Simulation summary

- CoAsO4 [Pnc2], Ni substituting for Co, 1 in 4: HSE06 (remark: doubtful) calculated widest DOS gap near the Fermi level E_F 1.429 eV
- Mg5MnS6 [C2/m]: HSE06 calculated widest DOS gap near the Fermi level E_F 3.044 eV, calculated energy of the lowest unoccupied state relative to the highest occupied state 3.044 eV, maximum atom-resolved spin moment 4.576 μ_B
- Ca2NI [P63/mmc]: PBEsol calculated widest DOS gap near the Fermi level E_F 2.225 eV, calculated energy of the lowest unoccupied state relative to the highest occupied state 2.225 eV
- Ca5As4P4 [C2/m], neutral V_Ca (site 2 of 3), 26-atom cell: HISS calculated widest DOS gap near the Fermi level E_F 0.955 eV, total spin magnetic moment of the cell 2 μ_B, maximum atom-resolved spin moment 0.260 μ_B